Calculated properties

We ran r²SCAN on Al<sub>2</sub>Cs<sub>2</sub>SSb<sub>2</sub> (C2/m) and found that its Sb-site bond length averaged over the 3 nearest neighbours is 2.723 angstrom.
When Ge<sub>5</sub>Sb<sub>8</sub>Si (Cc) is calculated with r²SCAN, the Sb-site bond length averaged over the 3 nearest neighbours is 2.700 angstrom.